When the etch step *CoCl2 + *Cl → CoCl3(g) (the Co is an adatom, and takes Cl from the terrace) on Co(0001) with its terrace covered by 1.2 Cl per nm² (0.84 nm² surface cell) is calculated with r2SCAN+rVV10 (remark: the saddle may be that of another motion), the zero-point correction to the activation barrier is -0.02 eV.

When the reaction As (adatom) + Si (top layer) → As (top layer) + Si (adatom) (an adatom's exchange into the top layer) on clean Si(001)-2×1, strained by +1.5% in its plane (2.44 nm² cell) is calculated with r2SCAN+rVV10 (remark: a bare dimer is flat rather than buckled in some state; a structure isn't fully relaxed; on this stretched face a flat dimer may be lower), the zero-point correction to the activation barrier is -0.02 eV.

We ran r2SCAN+rVV10 on the reaction Al (second layer) + Ge (top layer) → Al (top layer) + Ge (second layer) (direct exchange between the top two layers; the two bonded atoms swap places directly, with no adatom or vacancy to help) on clean Si(001)-(2×1) with a top layer of Ge (2.36 nm² surface cell) and found that its zero-point correction to the activation barrier (from an intermediate) is -0.04 eV and its zero-point correction to ΔE_rxn is -0.01 eV.

We ran r2SCAN+rVV10 on the etch step (*Si)GeH3 + *Si-H → *Si + *Si + GeH4(g) (GeH4 leaving, with a neighbour's H; once the site has reacted with 2 H2) on Si0.5Ge0.5(100)-(2×1), with one H on each dimer atom (at the Ge that starts bonded to H at 1.53, H at 1.53, H at 1.54 and Si at 2.39 Å, whose 2.39 Å bond breaks, 1.22 nm² cell) (remark: one random arrangement of the alloy) and found that its zero-point correction to the activation barrier is -0.12 eV.

When the etch step *NbO + *Cl → NbOCl(g) (the Nb is an adatom, and takes Cl from the terrace) on Nb(110) with its terrace covered by 3.3 Cl per nm² (1.23 nm² surface cell) is calculated with r2SCAN+rVV10, the zero-point correction to the activation barrier is -0.01 eV.

We ran r2SCAN+rVV10 on the reaction Ga(C2H5)2* → GaH(C2H5)* + C2H4(g) (β-hydride elimination; the group's β H atom goes to the Ga atom that bore the alkyl) at the two atoms of one dimer (Si-Ga(C2H5)2 and Si-H) on otherwise hydrogen-terminated Si(001)-2×1 surface (2.36 nm² supercell) (remark: the saddle covers only part of the step) and found that its zero-point correction to the activation barrier (from the start of the path) is -0.13 eV.

We ran r2SCAN+rVV10 on the etch step (*O)3Si(OH) + H3PO4(g) → (*O)2Si(OH)(OPO(OH)2) + *OH (H3PO4 breaking the Si-O back bond) on amorphous SiO2 with a surface OH concentration of 4.1 × 10¹⁴ cm⁻² (Si site with initial Si-O bond lengths of 1.59, 1.62, 1.64 and 1.65 Å, cleavage of the 1.65 Å bond, 1.45 nm² surface cell) (remark: one patch of a glass that a learned potential made; one site of one small amorphous model; the surface is metastable, as it has a lower form) and found that its ZPE correction to the activation energy from the adsorbed state is -0.01 eV, its zero-point vibrational energy (ZPVE) contribution to the transition state energy relative to isolated reactants is 0.04 eV, its ΔE_ZPE of adsorption into the pre-reaction state is 0.05 eV and its ZPE correction to ΔE_rxn (product relative to separated reactants) is 0.03 eV.

When the reaction Al (second layer) + Si (top layer) → Al (top layer) + Si (second layer) (direct exchange between the top two layers; the two bonded atoms swap places directly, with no adatom or vacancy to help) on clean Si(001)-2×1, strained by −1.5% in its plane (2.29 nm² cell) is calculated with r2SCAN+rVV10 (remark: the reference surface relaxed to a lower form), the zero-point correction to the activation barrier is -0.05 eV and the zero-point correction to ΔE_rxn is 0.01 eV.

We ran r2SCAN+rVV10 on the reaction O-H* + O-SiHCl2* → (O)2SiHCl* + HCl (later ligand exchange; following O-H* + SiHCl3 → O-SiHCl2* + HCl; the grafted Si is bonded to one O of the surface) on hydroxyl-terminated α-Al2O3(0001), 15.3 bridging OH per nm² (1.37 nm² surface cell) and found that its zero-point correction to the activation barrier is -0.03 eV and its ΔZPE of reaction (to separated products) is -0.16 eV.

We ran r2SCAN+rVV10 on the reaction SiH3Cl(g) → SiH3* + Cl* (dissociative adsorption) at the two atoms of one dimer (bare Ge and bare Ge) on otherwise H-covered Ge(001)-2×1 (2.56 nm² cell) and found that its zero-point energy correction to the activation energy from the adsorbed state is -0.02 eV, its zero-point vibrational energy (ZPVE) correction to the TS energy, relative to the separated reactants is 0.01 eV, its ZPE(adsorbed state before reaction) − ZPE(separated reactants) is 0.02 eV and its ZPE(product) − ZPE(separated reactants) is 0.00 eV.

We ran r2SCAN+rVV10 on the reaction Mg(C5H5)2(g) + H* → MgC5H5* + C5H6(g) (exchange with a surface group; the molecule's C atom bonds to the surface group's H atom, and the rest of the molecule stays on the surface) at a surface N atom on H-passivated GaN(000-1) (H adatoms at 0.75 per surface atom, 1.05 nm² cell) and found that its zero-point correction to the activation barrier (from an intermediate) is -0.08 eV, its zero-point vibrational energy (ZPVE) correction to the TS energy, relative to the separated reactants is -0.10 eV, its ZPE(adsorbed state before reaction) − ZPE(separated reactants) is 0.00 eV and its zero-point correction to ΔE_rxn, from the separated reactants to the separated products is -0.06 eV.

We ran r2SCAN+rVV10 on the reaction GaCl3(g) → GaCl2* + Cl* (dissociative adsorption; GaCl2 goes to the N atom and Cl to the Al atom) at two bonded surface atoms (bare Al and bare N) on clean AlN(10-10) surface (1.23 nm² surface cell) (remark: the saddle covers only a later part of the step; the saddle may be that of another motion) and found that its zero-point energy correction to the activation energy from the adsorbed state is 0.00 eV and its zero-point vibrational energy (ZPVE) correction to the TS energy, relative to the separated reactants is 0.03 eV.

We ran r2SCAN+rVV10 on the reaction SiH2(g) + CH3* → CH2(SiH3)* (insertion in a surface bond) at a surface Si atom on otherwise H-covered 4H-SiC(0001) (a neighbouring Si bears H, 0.98 nm² cell) and found that its zero-point energy correction to the activation energy from the adsorbed state is -0.06 eV.

When the ligand transfer F* + HI → I* + HF, which hands I to a top Hf atom (originally bonded to 5 F and 1 O) on amorphous HfO2 with 6.7 F/nm² (1.19 nm² surface cell) is calculated with r2SCAN+rVV10 (remark: one patch of a glass that a learned potential made; the saddle covers only part of the step; the surface is metastable, as it has a lower form), the zero-point correction to the activation barrier from the adsorbed state is -0.02 eV and the ZPE correction to ETS (referenced to separated reactants) is 0.01 eV.

We ran r2SCAN+rVV10 on the reaction WCl5 → WCl4* + Cl* (dissociative adsorption) on bare Ir(111) (1.02 nm² cell) and found that its zero-point energy correction to the activation energy from the adsorbed state is -0.01 eV, its zero-point vibrational energy (ZPVE) correction to the TS energy, relative to the separated reactants is 0.02 eV, its ZPE(adsorbed state before reaction) − ZPE(separated reactants) is 0.04 eV and its ZPE(product) − ZPE(separated reactants) is 0.02 eV.

When the reaction H* + H* → H2(g) (recombinative desorption) at neighbouring atoms of two dimers in one row (Ge-H and Ge-H) on H-covered pseudomorphic Ge0.875Sn0.125(001)-2×1 with the in-plane lattice of Ge, film strain −1.9% (2.56 nm² surface cell) is calculated with r2SCAN+rVV10 (remark: one random arrangement of the alloy), the zero-point correction to the activation barrier is -0.05 eV and the ΔZPE of reaction (to separated products) is -0.14 eV.